First-principles data

r2SCAN predicts that SrMg₂V₂O₈ (space group I4₁cd) has a mh (∥ ab) of 15 m_0 and a hole effective mass along the c axis of 5.8 m_0. r2SCAN predicts that Sc₄Ni₂RhCu (space group R-3m) has a mean Bader effective charge QB of Sc of 1.51 e, a mean Bader effective charge QB of Ni of -1.42 e, a mean Bader effective charge QB of Rh of -1.91 e and a mean Bader effective charge QB of Cu of -1.30 e. r2SCAN predicts that La2Rh3GaSi4 (space group P-4m2) has an E_form of -0.94 eV/atom. r2SCAN+rVV10 gives NaLi2TlI4 (space group I-42m) a conduction-band density-of-states effective mass of 1.5 m_0, an effective density of states for electrons at room temperature of 4.5e+19 cm^-3, a ΔE to next CB of 0.00 eV, an effective mass of a hole (m*h) of 1.9 m_0, a DOS effective mass m*_DOS (holes) of 5.5 m_0 and an effective valence band density of states (300 K) of 3.2e+20 cm^-3. r2SCAN gives Y₃MgAgAu₂Ga₂ (space group Amm2) a worst-axis ρ0λ of 40.2 ×10⁻¹⁶ Ω m². r2SCAN+rVV10 predicts that C18H26CuN4O4 (space group P-1) has a saturation magnetization of 0.026 T. r2SCAN gives Sr₃NiC₄ (space group C2/m) a volume-normalised absorption cross-section of a small spherical particle in water over 400–700 nm of 19 μm²/μm³ and a volume-normalised absorption cross-section of a small spherical particle in water over 700–1350 nm of 13 μm²/μm³. r2SCAN gives the 119Sn Mössbauer effect in Sc₃NiPd₂Sn₃ (space group P-62m) an isomer shift at Sn nuclei (CaSnO₃ or SnO₂ standard) of 1.67 mm/s, an electric quadrupole splitting at the tin nucleus of 0.81 mm/s, an EFG Vzz (Sn) of -8.82 ×10²¹ V/m² and a tin electric field gradient (EFG) asymmetry parameter of 0.80.